glassy InGaZnO4, O atom (bonded to 3 In and 1 Zn; 3.43 Å from the defect) at interstitial H (charge -1; as H on metal; nearest metals Zn at 1.7 Å, In at 1.8 Å, Zn at 2.8 Å, In at 2.8 Å and Ga at 2.9 Å)
functional: DFT-r2SCAN
remark: such values missed their lab check; a learned potential made the glass; usually not the lowest form at this charge; the sign means little, as η is near 1
C_Q(¹⁷O): 2.39 MHz
asymmetry ηQ of the quadrupole coupling tensor: 0.93